First-principles data

Within PW91, ordered Ge0.25Si0.75O2 (P2/m) (same cell size and shape as SnSi3O8) is found to have a reciprocal of the direction-averaged inverse hole effective mass of 1.375 m_e. Ruddlesden-Popper strontium orthostannate (I4/mmm) (ε_biax = +1% in the (100) plane) was studied in PET-OMAD-S (machine-learned potential), where its strain-induced change in total energy equals 2.445 meV/atom and its mean in-plane stress (negative in compression) equals 2.612 GPa. WNb3S8 (P-6m2) (-1% biaxial strain in the (0001) plane) was studied in PBE+D3(BJ), where its unit-cell parameter a equals 3.230 Å, its unit-cell edge length c equals 23.97 Å, its mass density equals 5.513 g/cc, its mean NN distance equals 2.443 Å, its shortest S–neighbor distance in the first coordination shell equals 2.422 Å and its first-shell S bond distance (max.) equals 2.452 Å. In6AlAs5Sb2 (Cm) ([010] axis strained by +1%, remaining dimensions unchanged) was studied in PBE+D3, where its computed band gap equals 0.0 eV. Within DFT-PBE, RuNbO4 (Cmmm) (+1.6% uniaxial strain parallel to [100]) is found to have a net spin moment of 0.2 μB per atom. Within GW (G₀W₀@PBEsol), BaMg2P2 (P-3m1) (ε_biax = +0.75% in the (0001) plane) is found to have a computed smallest valence-to-conduction band gap at the same k-point of 2.532 eV. Within r2SCAN+D4, ordered AlSe0.5S0.5 (P-6m2) (remark: doubtful) is found to have an electron effective mass of 0.76 m_e. Within rSCAN, Ta5NbC6 (P-6) (same cell size and shape as Ta5NbN6) is found to have a DOS near E_F (about ±0.4 eV) of 0.506 states/eV per atom. HgZn4S3Se2 (R3m) was studied in Stillinger-Weber (force field), where its K_0 equals 77 GPa. Ga3AsSb2 (I-4m2) (-3% biaxial strain in the (001) plane) was studied in DFT (LDA), where its cell volume per atom equals 25 Å3/atom. Within DFT-PBE, B2NP (P-6m2) (remark: doubtful: it includes the strain energy of another functional's geometry) is found to have a heat of formation of 0.2 eV/atom. CoIrNi2Si4 (Pm) was studied in DFT-PBE, where its heat of formation equals -0.6 eV/atom.